DFT (LDA) predicts that TiFe4In (F-43m) (+2.4% biaxial strain in the (111) plane) (remark: doubtful) has a computed energy gap of 0.00 eV. GFN1-xTB (tight binding) predicts that Al$_{2}$B$_{6}$N$_{5}$P$_{3}$ (P3m1) (-1% uniaxial strain along [1-100]) has a computed energy gap of 0.00 eV. HSE12s predicts that Sr6CTeCl6 (P4/mmm) (on the lattice of Ca6CTeCl6) has a computed energy gap of 0.00 eV. DFT-PBEsol gives AlCrFeRu (F-43m) a computed energy gap of 0.00 eV. hybrid DFT (HSE06) gives AgCl$_{6}$RbSi (P312) a computed energy gap of 4.28 eV. optB86b-vdW gives BaLuO$_{8}$P$_{2}$ (P-3m1) (+2% biaxial strain in the (0001) plane) a computed energy gap of 0.00 eV. DFT (LDA) predicts that CdGeO$_{3}$ (R-3c) (at 5 GPa) has a computed energy gap of 1.36 eV. DFT (r2SCAN) predicts that Au$_{2}$Cd$_{3}$Sc$_{2}$ (C2/m) has a computed energy gap of 0.00 eV. hybrid DFT (HSE06) gives CoPtBr6 (C2/m) (spins alternating (010) planes) a computed energy gap of 2.30 eV. PBEsol+DMFT predicts that Co3Sn2AgIn2 (R3m) has a computed energy gap of 0.00 eV. HSE06+D3 gives Ga$_{7}$InSe$_{6}$Te$_{2}$ (P3m1) (+0.8% biaxial strain in the (0001) plane) a computed energy gap of 0.84 eV. CAM-B3LYP+SOC gives C$_{6}$H$_{6}$In$_{2}$I$_{2}$Se$_{4}$ (P-1) (at 1 GPa) a computed energy gap of 6.07 eV.